Relaxed structures from a DFT study of interstitial H near the interface of monoclinic ZrO2(001) on amorphous SiO2

They can include metastable forms and reference structures, such as a clean host or a free molecule. Learned potentials proposed many of the starting structures, and made any amorphous part.

A periodic cell (HO178Si39Zr50, charge +1), relaxed in r2SCAN:
268
Lattice="11.5549 0 0 0.1303 11.6515 0 0 0 26.6745" pbc="T T T"
O 0.571 4.132 0.048
O 10.611 1.864 0.106
O 2.913 8.719 0.085
O 8.035 8.919 0.097
O 3.498 11.428 0.068
O 1.203 6.808 0.207
O 6.237 4.211 0.315
O 2.809 2.311 0.496
O 9.75 5.359 0.527
O 0.61 9.392 0.499
O 7.516 0.28 0.614
Zr 5.747 11.495 0.685
O 5.497 7.084 0.752
Zr 3.573 6.834 0.98
Zr 10.1 9.088 0.991
Zr 0.815 2.257 1.247
Zr 7.852 4.523 1.253
Zr 9.206 0.793 1.405
Zr 4.792 3.224 1.406
Zr 0.156 5.636 1.596
Zr 2.447 10.188 1.552
Zr 6.887 8.047 1.671
O 1.224 0.327 1.792
O 8.399 2.711 1.832
O 3.677 4.936 1.772
O 5.941 9.815 1.902
O 10.756 7.426 2.031
O 5.519 1.464 2.374
O 10.215 10.783 2.415
O 7.814 6.216 2.477
O 0.923 3.817 2.562
O 3.326 8.44 2.578
O 8.704 8.729 2.735
O 10.918 1.756 2.766
O 1.738 6.322 2.829
O 3.917 11.055 2.784
O 6.361 4.039 2.851
O 3.555 2.869 3.238
O 10.406 5.157 3.237
O 8.192 0.555 3.291
O 1.261 9.816 3.275
O 5.929 7.635 3.5
Zr 0.226 0.006 3.689
Zr 7.214 2.311 3.727
Zr 2.656 4.653 3.74
Zr 9.585 7.03 3.743
Zr 4.893 9.429 3.774
Zr 4.012 1.066 4.042
Zr 1.798 8.009 4.146
Zr 8.748 10.39 4.112
Zr 10.95 3.388 4.179
Zr 6.38 5.737 4.192
O 1.964 0.774 4.447
O 4.375 5.41 4.519
O 6.727 10.091 4.501
O 8.94 3.042 4.555
O 11.336 7.592 4.61
O 5.903 1.33 5.063
O 1.312 3.668 5.135
O 10.631 10.644 5.073
O 8.285 5.98 5.151
O 3.674 8.319 5.186
O 11.257 1.479 5.382
O 6.673 3.808 5.434
O 9.046 8.451 5.414
O 4.429 10.81 5.383
O 2.101 6.121 5.457
O 3.619 2.089 5.928
O 1.375 9.071 5.938
O 8.349 11.425 5.948
O 10.578 4.443 5.99
O 6.007 6.664 6.084
Zr 1.611 1.746 6.339
Zr 6.343 11.047 6.344
Zr 8.552 4.086 6.405
Zr 3.968 6.401 6.432
Zr 10.95 8.684 6.393
Zr 9.982 0.421 6.743
Zr 5.356 2.771 6.752
Zr 0.78 5.104 6.824
Zr 7.766 7.404 6.827
Zr 3.137 9.731 6.778
O 2.182 11.544 7.104
O 9.074 2.269 7.21
O 4.421 4.576 7.209
O 6.798 9.204 7.165
O 11.433 6.917 7.303
O 6.248 1.065 7.705
O 10.958 10.369 7.688
O 1.651 3.389 7.764
O 8.635 5.705 7.831
O 4.028 8.027 7.814
O 0.11 1.289 8.015
O 4.832 10.597 7.988
O 7.08 3.646 8.06
O 2.473 5.955 8.107
O 9.439 8.249 8.093
O 1.997 9.359 8.544
O 8.864 0.075 8.56
O 4.28 2.438 8.586
O 11.213 4.736 8.682
O 6.695 7.081 8.74
Zr 1.099 11.197 8.947
Zr 7.976 1.888 8.973
Zr 3.339 4.236 9.048
Zr 5.71 8.877 9.008
Zr 10.314 6.568 9.14
Zr 4.732 0.602 9.337
Zr 0.15 2.917 9.432
Zr 9.445 9.919 9.397
Zr 7.144 5.25 9.493
Zr 2.504 7.616 9.502
O 2.728 0.217 9.753
O 7.456 9.578 9.811
O 5.131 4.912 9.947
O 9.713 2.424 9.982
O 0.531 7.15 10.004
O 6.625 0.845 10.319
O 11.324 10.206 10.265
O 2.013 3.196 10.377
O 9.005 5.447 10.506
O 4.43 7.797 10.46
O 0.464 0.987 10.624
O 7.397 3.317 10.614
O 5.188 10.305 10.59
O 2.845 5.63 10.723
O 9.764 7.978 10.809
O 4.338 1.644 11.137
O 2.106 8.943 11.167
O 9.02 11.06 11.197
O 11.324 3.918 11.346
Zr 2.32 1.21 11.611
O 6.735 6.183 11.603
Zr 9.275 3.651 11.689
Zr 4.73 5.963 11.717
Zr 7.115 10.528 11.69
Zr 0.11 8.344 11.785
Zr 6.166 2.215 11.857
Zr 10.808 11.648 11.904
Zr 3.859 9.547 11.964
Zr 1.545 4.635 12.121
Zr 8.486 7.076 12.41
O 7.608 8.82 12.477
O 3.057 11.245 12.451
O 5.02 3.869 12.592
O 1.468 6.96 12.658
O 11.056 9.934 12.782
O 9.684 1.661 12.934
O 2.545 2.911 12.943
O 7.242 0.678 12.976
O 7.648 3.094 13.149
O 4.008 7.799 13.102
O 0.679 0.643 13.243
O 9.435 4.968 13.201
O 5.501 10.587 13.175
O 10.559 7.134 13.264
O 3.296 5.461 13.379
Si 4.011 3.091 13.619
O 4.778 1.584 13.695
Si 8.274 1.717 13.744
Si 2.722 6.955 13.673
O 0.469 4.854 13.768
Si 10.662 5.656 14.024
Si 5.035 0.036 14.307
O 1.575 9.888 14.343
O 8.164 6.946 14.449
Si 0.814 11.361 14.547
O 3.906 3.524 15.133
O 3.926 11.109 15.134
O 10.861 11.095 15.147
O 2.297 7.47 15.163
O 8.19 1.675 15.375
O 6.118 0.223 15.491
O 10.458 5.53 15.642
Si 1.616 8.871 15.619
O 9.064 9.143 15.665
O 1.501 0.373 15.807
Si 8.305 7.713 15.82
O 11.63 8.737 16.087
Si 10.442 9.855 16.105
Si 6.881 1.363 16.323
O 6.8 7.964 16.396
Si 2.913 11.2 16.368
O 5.988 2.719 16.566
Si 4.598 3.574 16.568
O 2.485 9.664 16.755
O 4.766 5.169 16.862
Si 10.304 5.931 17.187
O 8.994 6.935 17.151
O 3.444 0.319 17.617
O 3.503 2.99 17.595
O 10.265 10.427 17.592
O 0.094 6.673 17.699
Si 6.103 8.366 17.75
O 7.207 0.715 17.778
O 4.64 7.716 17.823
Si 4.184 6.145 18.007
O 6.394 9.873 18.116
O 2.606 6.081 18.209
O 10.082 4.754 18.324
Si 3.083 1.679 18.431
O 1.509 1.666 18.76
H 7.795 7.18 18.756
Si 1.18 6.463 18.871
Si 7.09 11.166 18.851
O 6.888 7.444 19.049
Si 10.141 10.701 19.164
O 4.975 5.625 19.332
O 10.801 0.401 19.536
O 8.537 10.782 19.49
O 4.002 1.73 19.742
O 1.343 7.817 19.714
Si 10.819 4.417 19.77
O 0.651 5.257 19.809
Si 0.39 1.475 19.919
O 11.15 2.871 20.03
O 10.843 9.488 19.986
O 5.991 11.486 19.983
Si 6.184 6.256 20.142
O 7.485 5.372 20.35
O 1.828 10.245 20.518
Si 0.739 9.033 20.572
Si 4.833 0.81 20.766
O 9.89 4.866 21.023
O 1.184 1.02 21.278
O 5.577 6.853 21.506
O 3.687 0.015 21.626
O 5.841 1.776 21.567
Si 8.423 4.982 21.648
Si 2.21 11.352 21.663
O 5.354 4.289 22.049
O 0.56 8.589 22.119
O 7.831 3.572 22.226
Si 6.304 3.028 22.451
Si 5.112 5.774 22.668
O 8.33 6.21 22.715
O 1.738 10.709 23.093
O 3.608 5.885 23.16
Si 0.766 9.432 23.488
O 6.066 5.963 23.946
O 6.1 2.512 23.969
O 10.887 9.916 24.028
Si 7.494 6.686 24.054
O 7.261 8.26 24.279
O 10.237 0.717 24.395
O 1.734 4.732 24.394
O 11.368 3.008 24.472
O 3.567 1.467 24.64
Si 3.244 5.22 24.618
O 1.362 8.482 24.647
O 8.387 10.521 24.554
O 10.818 5.532 24.805
Si 9.916 10.879 24.871
Si 4.837 2.466 24.967
O 4.187 3.938 24.958
Si 0.361 4.393 25.117
Si 11.213 1.631 25.264
O 8.26 6.083 25.342
Si 7.387 9.505 25.343
O 1.154 1.061 25.701
O 3.479 6.261 25.772
Si 9.804 6.263 25.83
O 6.04 10.273 25.76
Si 2.784 1.103 26.023
O 10.248 7.776 26.058
Si 1.411 8.293 26.251
O 5.274 1.873 26.422
O 10.071 10.866 26.488

A periodic cell (HO178Si39Zr50, charge -1), relaxed in r2SCAN:
268
Lattice="11.5549 0 0 0.1303 11.6515 0 0 0 26.6745" pbc="T T T"
O 0.604 4.129 0.043
O 10.614 1.876 0.099
O 2.927 8.717 0.082
O 8.049 8.925 0.114
O 3.496 11.412 0.072
O 1.229 6.806 0.21
O 6.207 4.188 0.307
O 2.81 2.289 0.505
O 0.618 9.383 0.491
O 7.524 0.288 0.608
O 9.775 5.334 0.555
Zr 5.759 11.489 0.641
O 5.527 7.066 0.759
Zr 3.594 6.818 0.93
Zr 10.105 9.08 0.979
Zr 0.816 2.257 1.237
Zr 7.832 4.536 1.217
Zr 9.214 0.8 1.397
Zr 4.771 3.211 1.384
Zr 0.165 5.633 1.585
Zr 2.449 10.18 1.552
Zr 6.896 8.058 1.671
O 1.22 0.322 1.793
O 8.393 2.727 1.813
O 3.661 4.935 1.764
O 5.927 9.818 1.894
O 10.767 7.428 2.035
O 5.516 1.468 2.374
O 10.214 10.789 2.417
O 7.821 6.218 2.467
O 0.924 3.814 2.559
O 3.325 8.438 2.579
O 8.711 8.733 2.739
O 10.916 1.76 2.762
O 6.359 4.053 2.839
O 1.724 6.32 2.847
O 3.902 11.053 2.799
O 3.552 2.871 3.238
O 8.196 0.567 3.285
O 10.426 5.167 3.253
O 1.257 9.815 3.277
O 5.941 7.645 3.505
Zr 0.227 0.009 3.685
Zr 7.21 2.324 3.709
Zr 2.658 4.659 3.735
Zr 9.593 7.033 3.74
Zr 4.89 9.432 3.77
Zr 4.015 1.07 4.038
Zr 1.801 8.008 4.144
Zr 8.751 10.4 4.106
Zr 10.952 3.393 4.175
Zr 6.385 5.742 4.182
O 1.963 0.783 4.446
O 8.939 3.053 4.544
O 4.376 5.421 4.512
O 6.728 10.105 4.491
O 11.337 7.601 4.614
O 5.907 1.339 5.058
O 1.314 3.674 5.133
O 8.287 5.985 5.144
O 10.632 10.649 5.074
O 3.678 8.325 5.187
O 11.256 1.484 5.382
O 6.672 3.815 5.426
O 9.047 8.457 5.415
O 4.432 10.815 5.384
O 2.104 6.127 5.461
O 3.621 2.09 5.929
O 1.378 9.072 5.942
O 8.351 11.427 5.946
O 10.58 4.439 5.995
O 6.01 6.665 6.084
Zr 1.611 1.751 6.339
Zr 6.344 11.052 6.342
Zr 8.552 4.09 6.4
Zr 3.97 6.409 6.432
Zr 10.95 8.688 6.397
Zr 9.982 0.424 6.746
Zr 5.36 2.776 6.749
Zr 0.781 5.109 6.827
Zr 7.767 7.41 6.824
Zr 3.137 9.736 6.782
O 2.18 11.549 7.099
O 9.068 2.271 7.201
O 4.423 4.582 7.203
O 6.794 9.208 7.155
O 11.431 6.921 7.301
O 6.248 1.069 7.699
O 10.96 10.374 7.689
O 1.655 3.393 7.761
O 8.636 5.712 7.817
O 4.031 8.033 7.814
O 0.11 1.294 8.015
O 4.833 10.603 7.988
O 7.083 3.652 8.054
O 2.476 5.962 8.104
O 9.438 8.257 8.096
O 8.867 0.082 8.559
O 4.289 2.45 8.583
O 2.005 9.371 8.55
O 11.223 4.745 8.68
O 6.705 7.092 8.741
Zr 7.977 1.895 8.976
Zr 5.714 8.887 9.014
Zr 1.1 11.207 8.955
Zr 3.345 4.248 9.05
Zr 10.311 6.576 9.152
Zr 4.728 0.611 9.338
Zr 0.15 2.926 9.437
Zr 9.449 9.924 9.411
Zr 7.153 5.258 9.496
Zr 2.509 7.624 9.515
O 2.723 0.243 9.742
O 7.454 9.604 9.801
O 5.14 4.921 9.944
O 9.711 2.433 9.969
O 0.534 7.155 10
O 6.622 0.857 10.315
O 11.329 10.222 10.266
O 2.019 3.208 10.373
O 9.017 5.424 10.469
O 4.442 7.81 10.457
O 0.463 1 10.633
O 7.393 3.322 10.61
O 5.182 10.318 10.587
O 2.858 5.643 10.712
O 9.77 7.98 10.814
O 4.336 1.65 11.132
O 2.112 8.94 11.172
O 9.023 11.075 11.197
O 11.324 3.914 11.338
Zr 2.32 1.227 11.626
O 6.748 6.183 11.614
Zr 9.273 3.665 11.69
Zr 4.74 5.964 11.728
Zr 7.108 10.561 11.692
Zr 0.101 8.331 11.8
Zr 10.682 0.003 11.924
Zr 6.159 2.228 11.867
Zr 3.868 9.551 11.977
Zr 1.55 4.644 12.121
O 3.043 11.245 12.426
Zr 8.462 7.106 12.508
O 7.582 8.852 12.461
O 5.019 3.879 12.589
O 1.472 6.943 12.637
O 11.04 9.926 12.771
O 9.683 1.679 12.931
O 2.553 2.926 12.948
O 7.248 0.704 12.966
O 7.648 3.113 13.139
O 4.011 7.786 13.085
O 0.687 0.642 13.25
O 9.426 4.985 13.196
O 5.492 10.628 13.166
O 10.559 7.13 13.293
O 3.295 5.459 13.363
Si 4.014 3.12 13.649
O 4.763 1.602 13.692
O 0.462 4.847 13.74
Si 2.72 6.951 13.668
Si 8.274 1.742 13.754
Si 10.658 5.641 14.053
Si 5.037 0.058 14.331
O 1.579 9.89 14.329
O 8.123 7.024 14.475
Si 0.829 11.364 14.566
O 3.931 3.584 15.144
O 2.276 7.469 15.134
O 3.93 11.109 15.139
O 10.869 11.101 15.134
O 8.192 1.714 15.374
O 6.135 0.274 15.477
O 10.476 5.431 15.647
Si 1.599 8.864 15.611
O 9.037 9.19 15.656
O 1.524 0.371 15.813
Si 8.268 7.755 15.906
O 11.607 8.728 16.034
Si 10.428 9.857 16.101
Si 6.878 1.411 16.344
Si 2.927 11.177 16.391
O 6.824 7.97 16.54
O 5.976 2.753 16.551
Si 4.583 3.613 16.62
O 2.457 9.653 16.746
O 4.714 5.16 16.984
O 9.085 6.958 17.076
Si 10.3 5.91 17.191
O 3.454 0.267 17.649
O 3.471 2.913 17.553
O 10.337 10.438 17.589
O 0.077 6.675 17.679
O 4.615 7.753 17.724
O 7.213 0.783 17.79
Si 6.113 8.385 17.938
O 6.327 10.004 17.915
O 2.548 6.141 18.09
Si 4.163 6.226 18.103
O 10.095 4.731 18.325
Si 3.094 1.64 18.449
H 6.648 5.858 18.437
O 1.52 1.595 18.779
Si 1.176 6.468 18.84
Si 7.054 11.15 18.782
Si 10.119 10.702 19.157
O 6.623 7.931 19.405
O 8.517 10.785 19.419
O 10.775 0.406 19.553
O 4.668 5.837 19.572
O 4.026 1.725 19.749
O 1.304 7.823 19.7
Si 10.818 4.425 19.785
O 0.649 5.271 19.799
Si 6.277 6.336 19.848
Si 0.382 1.463 19.928
O 11.188 2.875 20.021
O 10.821 9.51 20.009
O 5.99 11.463 19.958
O 7.508 5.388 20.436
O 1.814 10.239 20.52
Si 0.717 9.03 20.561
Si 4.862 0.785 20.76
O 9.923 4.82 21.074
O 1.169 1.005 21.298
O 5.762 6.764 21.494
O 3.688 0.008 21.618
O 5.884 1.698 21.601
Si 8.426 4.986 21.662
Si 2.217 11.344 21.652
O 5.294 4.169 22.084
O 0.549 8.592 22.119
O 7.844 3.555 22.275
Si 6.325 2.992 22.45
Si 5.186 5.735 22.546
O 8.454 6.137 22.841
O 3.678 5.867 23.122
O 1.759 10.7 23.098
Si 0.785 9.427 23.477
O 6.085 5.845 23.928
O 6.114 2.458 23.985
Si 7.485 6.595 24.066
O 10.923 9.921 24.061
O 7.261 8.181 24.33
O 10.228 0.722 24.405
O 1.759 4.785 24.39
O 11.424 3.003 24.468
O 3.561 1.442 24.639
Si 3.304 5.223 24.557
O 1.374 8.468 24.642
O 8.406 10.475 24.553
O 10.815 5.509 24.829
Si 4.84 2.447 24.947
Si 9.924 10.873 24.872
O 4.164 3.904 24.994
Si 0.399 4.402 25.105
Si 11.222 1.633 25.256
Si 7.401 9.454 25.328
O 8.221 6.042 25.436
O 1.151 1.044 25.717
O 3.521 6.254 25.746
Si 9.786 6.23 25.843
O 6.063 10.248 25.753
Si 2.786 1.088 26.02
O 10.238 7.745 26.078
Si 1.426 8.288 26.24
O 5.258 1.843 26.419
O 10.074 10.872 26.495

A periodic cell (HO178Si39Zr50, charge -1), relaxed in r2SCAN:
268
Lattice="11.5549 0 0 0.1303 11.6515 0 0 0 26.6745" pbc="T T T"
O 10.613 1.85 0.101
O 0.572 4.119 0.055
O 2.929 8.71 0.117
O 8.039 8.908 0.105
O 3.502 11.418 0.072
O 1.21 6.809 0.225
O 6.235 4.19 0.309
O 2.822 2.295 0.508
O 9.766 5.345 0.543
O 0.622 9.385 0.522
O 7.528 0.269 0.612
Zr 5.758 11.484 0.654
O 5.496 7.059 0.794
Zr 3.562 6.818 1.007
Zr 10.104 9.08 0.985
Zr 0.817 2.251 1.238
Zr 7.85 4.524 1.237
Zr 9.216 0.787 1.395
Zr 4.789 3.207 1.385
Zr 0.161 5.63 1.595
Zr 2.455 10.185 1.564
Zr 6.89 8.047 1.669
O 1.226 0.321 1.794
O 8.403 2.712 1.817
O 3.677 4.914 1.779
O 5.932 9.811 1.896
O 10.764 7.422 2.037
O 5.526 1.462 2.367
O 10.221 10.784 2.416
O 7.823 6.215 2.472
O 0.932 3.812 2.562
O 3.332 8.441 2.602
O 8.71 8.731 2.735
O 10.922 1.757 2.759
O 6.369 4.044 2.843
O 1.757 6.321 2.827
O 3.917 11.054 2.796
O 3.568 2.864 3.242
O 10.422 5.161 3.247
O 8.202 0.56 3.287
O 1.268 9.819 3.288
O 5.951 7.644 3.516
Zr 0.232 0.008 3.688
Zr 7.219 2.315 3.715
Zr 2.667 4.647 3.738
Zr 9.592 7.033 3.741
Zr 4.901 9.43 3.779
Zr 4.022 1.065 4.042
Zr 8.756 10.395 4.108
Zr 10.958 3.387 4.175
Zr 6.39 5.737 4.188
Zr 1.808 8.007 4.154
O 1.969 0.784 4.441
O 8.945 3.048 4.543
O 4.382 5.418 4.512
O 6.734 10.105 4.492
O 11.343 7.596 4.608
O 5.914 1.335 5.057
O 1.32 3.67 5.131
O 8.292 5.982 5.144
O 10.637 10.647 5.07
O 3.687 8.322 5.197
O 11.261 1.482 5.374
O 6.679 3.813 5.426
O 9.051 8.454 5.409
O 4.439 10.814 5.383
O 2.108 6.125 5.452
O 3.628 2.087 5.929
O 1.384 9.065 5.944
O 8.355 11.424 5.944
O 10.586 4.438 5.988
O 6.015 6.657 6.087
Zr 1.616 1.75 6.337
Zr 6.349 11.05 6.345
Zr 8.558 4.089 6.402
Zr 3.974 6.407 6.433
Zr 10.954 8.685 6.394
Zr 9.986 0.424 6.742
Zr 5.367 2.774 6.75
Zr 0.786 5.107 6.825
Zr 7.771 7.408 6.825
Zr 3.145 9.734 6.786
O 2.183 11.545 7.086
O 9.075 2.271 7.197
O 4.432 4.581 7.2
O 6.797 9.204 7.15
O 11.435 6.92 7.294
O 6.253 1.067 7.697
O 10.964 10.372 7.678
O 1.661 3.392 7.753
O 8.642 5.71 7.815
O 4.039 8.028 7.819
O 0.114 1.294 8
O 4.838 10.601 7.984
O 7.089 3.651 8.053
O 2.482 5.959 8.095
O 9.443 8.256 8.086
O 2.011 9.37 8.544
O 8.874 0.082 8.553
O 4.297 2.451 8.578
O 11.225 4.744 8.669
O 6.714 7.092 8.742
Zr 1.102 11.207 8.944
Zr 7.983 1.895 8.977
Zr 3.356 4.248 9.046
Zr 5.721 8.887 9.015
Zr 10.314 6.575 9.146
Zr 4.734 0.612 9.338
Zr 0.152 2.925 9.428
Zr 9.455 9.922 9.404
Zr 7.16 5.256 9.499
Zr 2.522 7.623 9.512
O 2.727 0.247 9.726
O 7.458 9.609 9.79
O 5.149 4.918 9.949
O 9.714 2.432 9.965
O 0.544 7.148 9.987
O 11.335 10.224 10.245
O 6.627 0.86 10.311
O 2.022 3.211 10.354
O 9.025 5.424 10.464
O 4.455 7.81 10.461
O 0.461 1.001 10.61
O 7.401 3.324 10.608
O 5.187 10.319 10.579
O 2.872 5.647 10.702
O 9.774 7.983 10.797
O 4.342 1.657 11.123
O 2.124 8.938 11.158
O 9.027 11.078 11.186
O 11.329 3.915 11.322
Zr 2.316 1.224 11.609
O 6.757 6.183 11.625
Zr 9.279 3.665 11.691
Zr 4.75 5.968 11.734
Zr 7.112 10.569 11.683
Zr 0.117 8.328 11.781
Zr 10.683 0.008 11.914
Zr 6.162 2.234 11.866
Zr 3.878 9.548 11.975
Zr 1.56 4.647 12.097
O 7.584 8.857 12.445
O 3.064 11.248 12.404
Zr 8.478 7.119 12.509
O 5.021 3.885 12.602
O 1.485 6.947 12.627
O 11.053 9.921 12.73
O 9.686 1.686 12.927
O 2.552 2.927 12.912
O 7.253 0.711 12.955
O 7.653 3.119 13.134
O 4.015 7.791 13.097
O 0.72 0.646 13.197
O 9.432 4.991 13.195
O 5.496 10.626 13.154
O 10.582 7.127 13.26
O 3.299 5.466 13.364
Si 3.999 3.113 13.636
O 4.767 1.607 13.682
O 0.474 4.838 13.711
Si 2.719 6.958 13.673
Si 8.277 1.746 13.754
Si 10.68 5.644 14.029
Si 5.035 0.058 14.314
O 1.587 9.888 14.303
O 8.188 7.08 14.481
Si 0.836 11.368 14.519
O 10.859 11.118 15.008
O 3.83 3.55 15.135
O 2.258 7.478 15.137
O 3.923 11.126 15.12
O 6.142 0.257 15.45
O 8.17 1.726 15.371
O 10.541 5.448 15.623
Si 1.591 8.889 15.61
O 9.065 9.246 15.719
O 1.513 0.38 15.771
Si 8.348 7.793 15.924
O 11.608 8.799 16.065
Si 10.45 9.976 16.125
Si 6.843 1.416 16.323
Si 2.916 11.207 16.372
O 5.924 2.76 16.476
O 6.875 7.953 16.542
Si 4.53 3.599 16.585
O 2.483 9.673 16.727
O 4.742 5.17 16.884
O 9.137 6.928 17.062
Si 10.377 5.91 17.17
O 10.464 10.763 17.5
O 3.434 0.333 17.61
O 3.436 2.971 17.585
O 0.188 6.626 17.661
O 4.658 7.761 17.728
O 7.093 0.838 17.79
Si 6.159 8.415 17.903
Si 4.238 6.215 18.029
O 6.369 10.002 17.998
O 2.658 6.065 18.238
O 10.133 4.715 18.275
Si 2.99 1.67 18.44
H 9.295 9.147 18.646
O 1.417 1.57 18.722
Si 7.03 11.237 18.846
Si 1.224 6.42 18.886
Si 9.975 10.44 19.081
O 6.702 7.774 19.304
O 5.03 5.731 19.355
O 8.453 11.06 19.545
O 10.695 0.256 19.594
Si 10.823 4.353 19.737
O 1.383 7.759 19.748
O 3.881 1.757 19.771
O 0.659 5.201 19.796
Si 0.255 1.33 19.874
O 5.851 11.499 19.935
O 11.115 2.803 19.997
Si 6.207 6.497 20.147
O 10.958 9.524 20.108
O 7.447 5.505 20.391
Si 0.812 9.003 20.599
O 1.978 10.156 20.582
Si 4.766 0.837 20.755
O 9.87 4.829 20.975
O 1.138 0.957 21.237
O 5.817 1.792 21.525
Si 8.407 5.017 21.595
O 5.552 6.885 21.593
O 3.667 0.083 21.705
Si 2.204 11.348 21.666
O 5.274 4.267 22.077
O 7.79 3.61 22.188
O 0.67 8.527 22.162
Si 6.28 3.039 22.406
Si 5.11 5.765 22.67
O 8.391 6.178 22.763
O 1.722 10.734 23.127
O 3.617 5.893 23.219
Si 0.802 9.42 23.486
O 6.094 2.498 23.938
O 6.085 5.891 23.961
O 10.906 9.865 24.048
Si 7.502 6.631 24.053
O 7.26 8.208 24.305
O 10.252 0.686 24.396
O 1.749 4.709 24.425
O 11.368 2.995 24.478
O 3.567 1.455 24.641
Si 3.261 5.201 24.644
O 8.402 10.485 24.556
O 1.395 8.491 24.678
O 10.826 5.52 24.822
Si 4.85 2.448 24.944
Si 9.935 10.842 24.858
O 4.187 3.913 25.018
Si 0.366 4.378 25.118
Si 11.218 1.611 25.256
Si 7.398 9.469 25.33
O 8.252 6.058 25.385
O 1.16 1.064 25.722
O 3.48 6.229 25.821
Si 9.802 6.245 25.838
O 6.055 10.25 25.755
Si 2.793 1.095 26.022
O 10.247 7.757 26.076
Si 1.427 8.293 26.265
O 5.288 1.844 26.406
O 10.078 10.849 26.485
